First-principles data

4H-SiC (P63mc), H on C's site, 4H polytype, quasi-cubic (k) C site, charge +1, H relaxed off the site, no free-carrier scattering, 1e20 defects/cm³, 300 K, relaxation-time approximation by r2SCAN + T-matrix and Boltzmann transport (remark: this method missed its lab check on dopants that give free carriers; the defect's scattering is probably a little low) -> phonon frequency (below which 50% of the heat is carried) 2.6 THz, phonon mean free path (below which 50% of the heat is carried) 330 nm